DFT results

r2SCAN+rVV10 predicts that hexagonal GaS in P6_3mc (+1.12% shear strain between [1-100] and [11-20]) has a conduction-band effective mass of 0.48 m0. PBE+D3(BJ) predicts that trigonal SnPt2S6 in P-31m (+1% biaxial strain in the (0001) plane) has a conduction-band effective mass of 0.70 m0. DFT-PBEsol gives rhombohedral Zn7S4Se3 in R3m a conduction-band effective mass of 0.13 m0. DFT-PBEsol predicts that rhombohedral Mg2SSe in R3m has a conduction-band effective mass of 0.22 m0. PBEsol+U predicts that KCoO2 in I-4 has a conduction-band effective mass of 1.83 m0. BLYP gives tetragonal Ba3Sn2TiO9 in P4/mmm a conduction-band effective mass of 0.23 m0. DFT-PBEsol gives Zn2HfSiO6 in R3 (at 4 GPa) a conduction-band effective mass of 0.37 m0. r2SCAN+D3(BJ) predicts that rhombohedral Zn2InAl3O8 in R-3m (at 8 GPa) has a conduction-band effective mass of 0.34 m0. rSCAN gives rhombohedral GeTe (+1.5% biaxial strain in the (0001) plane) a conduction-band effective mass of 0.22 m0. GLLB-SC gives K2NiF4-type Sr2ZrO4 (-1.6% uniaxial strain along [001]) (remark: doubtful) a conduction-band effective mass of 0.62 m0. DFT-PBE predicts that monoclinic Sc5Ga2N7 in C2/m has a conduction-band effective mass of 0.34 m0. DFT (LDA) predicts that chalcopyrite CuBS2 (+2.4% biaxial strain in the (001) plane) has a conduction-band effective mass of 0.43 m0. LAK predicts that rhombohedral ScAlO3 in R3c (remark: doubtful) has a conduction-band effective mass of 3.01 m0. DFT-PBE gives trigonal BaSr2MgGe2O8 in P-3m1 (-4.5% biaxial strain in the (0001) plane) a conduction-band effective mass of 0.40 m0. DFT-PBEsol predicts that cubic C in Ia-3 (+1.2% biaxial strain in the (110) plane) has a conduction-band effective mass of 0.43 m0. When unstrained C (diamond, Fd-3m) is measured, the electron mass is 0.386 m_e (single crystal, conductivity, time-resolved cyclotron resonance). DFT-PBEsol predicts that trigonal Cd2Zn2S3Se in P3m1 (+2.4% uniaxial strain along [1-100]) has a conduction-band effective mass of 0.12 m0.